Simulation summary

Formula, Space group, Case, Functional, Remark, Result
"a rearranged form of bare monoclinic HfO2(001), after replacing 11.4 O per nm² by S", -, 1.05 nm² cell, r2SCAN+rVV10, "a rebuilt layer, which a real surface needn't reach", highest occupied level of the slab's upper half (relative to vacuum) -7.11 eV; lowest unoccupied level of the slab's upper half (relative to vacuum) -5.04 eV
MgAlSi, Pnma, "(101) top surface, current in that plane and perpendicular to [010], single crystal with fully diffuse surfaces", r2SCAN + a Boltzmann size-effect model, not checked against measurements; its bulk resistivity comes from a calculation that missed its lab check, square-wire resistivity at 295 K (5 nm wide) 73.5 μΩ cm; square-wire resistivity at 295 K (10 nm wide) 46.9 μΩ cm; square-wire resistivity at 295 K (20 nm wide) 33.3 μΩ cm
"fluorinated (0001)-oriented alpha-phase Al₂O₃, fluorine areal density 15.3×10¹⁴ cm⁻²", -, "reaction Al* + 3 F* + HCOOH(g) → Al vacancy + AlF2(HCOO)(g) + HF(g) at a top Al atom (originally bonded to 3 O and 3 F), lateral cell area of 1.37 nm²", r2SCAN+rVV10, this method missed its lab check on which materials etch, overall reaction energy per atom removed 4.50 eV
amorphous Si₃N₄ with 4.3 NH₂ and 4.3 NH per 100 Å² of surface, -, "reaction N-H* + HfCl4 → N-HfCl3* + HCl at a full inhibitor layer of 2,2,6,6-tetramethyl-3,5-heptanedione (enol) (bound by Hthd + NH2* → C11H19O2* + NH3; 1.7 per nm²), less one molecule per cell,, at a gas pressure of 10 Pa, in a 1.16 nm² simulation cell", transition-state theory on HSE06-D3(BJ)//r2SCAN+rVV10, not checked against measurements; its edge-sharing tetrahedra may be unusually reactive; one patch of a glass that a learned potential made; the reference layer relaxed to a lower form; the slab has a lower form; with estimated vibrations, Arrhenius activation energy of the reaction from the adsorbed state (250 °C) 1.20 eV; log10 of the rate constant of the reaction from the adsorbed state in s⁻¹ (250 °C) 1.5; log10 of the reverse rate constant in s⁻¹ (250 °C) 10.3; Arrhenius activation energy of desorption of the gaseous product (250 °C) 0.39 eV; log10 of the rate constant of desorption of the gaseous product in s⁻¹ (250 °C) 12.0; log10 of the reaction probability per collision (250 °C) 0.0
one Cs atom on free-standing monolayer h-BN with a four-atom hole (one B and its three neighbours), -, -, r2SCAN+rVV10, not checked against measurements, barrier to pass through the sheet from where it lands 6.89 eV
gas-phase dissociation InMe3(OH2) → InMe2(OH2) + CH3, -, -, CCSD(T)//ωB97X-D3(BJ), not checked against measurements, bond dissociation energy at 0 K 2.82 eV
gas-phase dissociation NiCpH⁻ → NiCp + H⁻, -, -, ωB97M-V//ωB97X-D3(BJ), not checked against measurements; the double hybrid and the other functionals disagree, dissociation energy at 0 K 3.27 eV
hydroxylated monoclinic ZrO₂ (1̄11) surface with a bridging OH density of 4.5 nm⁻², -, "reaction Ru(tmm)(CO)3 → Ru(tmm)(CO)2* + CO (Ru(tmm)(CO)3 = tricarbonyl(trimethylenemethane)ruthenium) at a full inhibitor layer of aniline (bound by aniline + OH* → C6H6N* + H2O; 2.3 per nm²), at a gas pressure of 10 Pa, in a 1.33 nm² simulation cell", transition-state theory on HSE06-D3(BJ)//r2SCAN+rVV10, not checked against measurements; other bonds change too; with estimated vibrations, "log10 of the net rate per site in s⁻¹, ignoring competing reactions (150 °C) -17.0; log10 of the net rate per site in s⁻¹, ignoring competing reactions (250 °C) -13.9; log10 of the net rate per site in s⁻¹, ignoring competing reactions (350 °C) -11.8"
"p(2×2)-O/Ir(111) (0.25 ML, fcc hollow)", -, "surface O atom (bonded to 3 Ir, and to Ti of the adsorbate; 0.1 Å above the adsorbate-free surface's top heavy atom) beside intact adsorbed Ti(NMe2)4, adsorbate coverage of 0.98 per nm²", r2SCAN ΔSCF on r2SCAN+rVV10 geometries, "its lab check passed, but had no case like this; partly dissociated, with a bond stretched by over 18%", "core-level O 1s binding energy (from the Fermi level, calibrated to one measured line) 530.48 eV"
CCHC(C)CHCHCC on the (0001) surface of ruthenium precovered with 3.9 CO species per nm², -, simulation cell of 1.02 nm² in the surface plane, r2SCAN+rVV10//rev-vdW-DF2, the same calculation in rev-vdW-DF2 missed its lab check on clean surfaces, formation energy (against CH4(g) and H2(g)) 9.58 eV; change in adsorption energy from the clean surface (positive if weaker) 0.45 eV
4H-SiC, -, "complex formed by a carbon-on-silicon antisite and the hydrogen interstitial (C_Si–Hᵢ), 4H polytype, charge -1, Cs symmetry, local vibrational mode: the 3rd highest of 3, a bend or wag of H across its bond to C", r2SCAN meta-GGA, -, harmonic wavenumber 1357 cm-1; harmonic wavenumber (D in place of the defect's H) 1013 cm-1; harmonic wavenumber (¹³C in place of ¹²C at the defect's C) 1356 cm-1; harmonic wavenumber (¹³C in place of ¹²C at a C 1.63 Å from the defect's C) 1355 cm-1
Hf4Al3, P6/mmm, r2SCAN structure, HSE06 + Boltzmann transport with a constant relaxation time, the same calculation in r2SCAN missed its lab check on Hall coefficients for a constant mean free path; the mean Hall coefficient's sign depends on the scattering that is assumed; so anisotropic that a polycrystal's value can lie far from the mean, ordinary weak-field Hall coefficient at 295 K (negative if electron-like) (field along a) 4.71 ×10⁻¹⁰ m³/C; ordinary weak-field Hall coefficient at 295 K (negative if electron-like) (field along c) -24.4 ×10⁻¹⁰ m³/C; ordinary weak-field Hall coefficient at 295 K (negative if electron-like) (averaged over directions) -5.01 ×10⁻¹⁰ m³/C
gas-phase reaction CH3NCHC(CH2)OH → CH2CCHNCH2 + H2O, -, -, CCSD(T)//PBE0-D3(BJ), the same calculation in ωB97M-V missed its lab check on main-group barriers, activation enthalpy at 298 K (one step) 353.1 kJ/mol
amorphous In-Ga-Zn-O (In:Ga:Zn = 3:1:2), -, "In atom (bonded to 5 O; to 6 O without the defect; 2.40 Å from the defect) at an O vacancy holding one H (charge +1; as H on metal; the missing O was bonded to 2 In and 1 Ga; nearest metals Ga at 1.8 Å, In at 2.2 Å, In at 2.4 Å, Ga at 3.4 Å and Zn at 3.5 Å)", HSE06 on r2SCAN geometries, "such values missed their lab check, which had only other elements; a learned potential made the glass", quadrupole coupling C_Q of ¹¹⁵In -189 MHz
tetragonal (P4mm) PbZr₀.₅Ti₀.₅O₃(001) sandwiched between short-circuited Pt(001) electrodes, -, "17 cation planes thick, ending in (Zr,Ti)O2, ordered alloy, fcc Pt strained to fit the film, abrupt single-domain model", PBEsol with a finer k-mesh on r2SCAN+rVV10 geometries, the same calculation in HSE06 missed its lab check, electron barrier (interface that the polarization points away from) 1.27 eV; electron barrier (interface that the polarization points toward) 0.84 eV; hole barrier (interface that the polarization points away from) 1.12 eV; hole barrier (interface that the polarization points toward) 1.55 eV
Mo, Im3̄m, "kink in the [11̄1]-oriented step on the (110) surface, Mo atom with coordination number 13 (cutoff 3.25 Å) on the unreconstructed (17 14 5̄) vicinal surface, kink spacing 11.7 Å, terrace width 9.1 Å", GGA-PBEsol, -, outward displacement from the bulk site (normal to the vicinal surface) 0.07 Å; mean change in its bond lengths from the bulk -0.7 %; centre of its occupied d states (relative to the Fermi level) -2.64 eV
"HfO₂:Te (Pca2₁, Te on 6.25% of cation sites)", -, "fully relaxed (zero stress), one Hf₃₀Te₂O₆₄ SQS realization, single ferroelectric domain, Voigt axes 1 ∥ long lattice vector and 3 ∥ P counted from fluorite", GGA-PBEsol, not checked against measurements, elastic constant C44 90 GPa; elastic constant C55 91 GPa; elastic constant C66 125 GPa
P–O bond cleavage in PO(OH)₂-OSi(OH)₃ (a cluster model of phosphosilicate glass) by OH⁻ in aqueous solution, -, "reactants plus 3 explicit H2O, etchant conc. 1 M, direct non-adduct route", B3LYP-D4/C-PCM, this method missed its lab check, Gibbs energy rise at 25 °C (between the two points that set ωB97M-V's barrier) 122.2 kJ/mol
slab of Al₀.₂₅Ga₀.₇₅N with Si₃N₄-covered polar faces, -, N atom (bonded to 2 Si at 1.73 to 1.78 Å and 1 Ga at 2.01 Å; 2.7 Å from the defect's centre; 1.4 Å into the amorphous Si3N4 from the interface at the metal face (0001) of Al0.25Ga0.75N) at interstitial H (charge -1; 0.9 Å into the amorphous Si3N4 from the interface at the metal face (0001) of Al0.25Ga0.75N) in a stack, HSE06 hybrid DFT, one small model of the interface; a bond of the stack has broken, intrinsic-atomic-orbital (IAO) charge of N (ground state) -1.04 e
an isolated pair of neutral W and Os atoms, -, "lowest electronic state found, positive if the Os end is positive", scalar-relativistic r2SCAN, -, dipole moment (1 Å apart) -1.42 D; dipole moment (1.1 Å apart) -1.45 D; dipole moment (1.2 Å apart) -1.06 D; dipole moment (1.3 Å apart) -0.80 D; dipole moment (1.4 Å apart) -0.66 D; dipole moment (1.5 Å apart) -0.65 D
gaseous Sn(allyl)⁻, -, "triplet, rearranged, anion of: (allyl)tin", r2SCAN-D4//ωB97X-D3(BJ), -, electronic energy of the singlet relative to the triplet 0.31 eV
the gas-phase dissociative ionization e⁻ + PtOBr2 → PtBr2⁺ + O + 2 e⁻, -, -, B2GP-PLYP-D3(BJ)//ωB97X-D3(BJ), not checked against measurements; a ground state's spin is unsure, thermochemical threshold energy at 0 K 12.52 eV
InGaZnO4, P2/m, "Re on Ga's site, with its cations ordered, net spin 1 μB at charge +3 and 2 μB at charge +2", r2SCAN + one-dimensional multiphonon theory with HSE06 coupling, "from an extrapolated curve; other routes probably dominate; depends on where the coupling is taken; such values missed their lab check badly, and real capture can be far faster", direct multiphonon capture cross-section at 300 K (electron capture at charge +3) 9.1e-17 cm²
gas-phase ion-pair formation e⁻ + AlCl3(py) → AlCl3⁻ + pyridine⁺ + e⁻, -, py: pyridine, r2SCAN-D4//ωB97X-D3(BJ), not checked against measurements, thermochemical threshold energy at 0 K 9.11 eV